Calculated properties

At the r²SCAN+rVV10 level, a sheet of InPbClI2 (Cmcm) (1 layer) shows a theoretical E_g^dir of 2.723 eV.
At the HSE06 level, the (100) surface of Mg3Rh2Zn4 (C2/m) (8.3 Å film) shows a work function of 3.7 eV.
At the PBEsol level, intermetallic Ni4Cu (I4/mmm) shows an average volume per atom of 11 Å3/atom.
According to LDA, a neutral vacancy on the nitrogen sublattice (V_N) in GaBNP (Pmc21) (32-atom cell, from the pure elements) (remark: doubtful: it includes the strain energy of another functional's geometry) has a formation enthalpy of 3.7 eV.
At the PBEsol level, the (10-10) surface of YZr2N3 (P-3m1) (14.2 Å film) shows an electronic DOS in a window of about ±0.2 eV centered on the Fermi energy of 0.345 states/eV per atom.
At the PET-MAD-S 1.6+D3(BJ) (machine-learned potential) level, AlBiV2O8 (P-1) shows a Debye temperature from elastic constants of 415.4 K.
At the HSE06 level, a zirconium dopant on a niobium site (Zr_Nb) (next to 3 C and 3 N) in Nb2TaCN2 (P-6m2) (1 in 16) shows an electronic DOS in a window of about ±0.4 eV centered on the Fermi energy of 0.273 states/eV per atom.
According to PBEsol, a neutral vacancy on the nickel sublattice (V_Ni) in nickel cadmium fluoride (NiCdF6) (R-3) (32-atom cell) has a net μ_spin per cell of 4 μ_B and a maximum site-projected spin moment of 0.715 μ_B.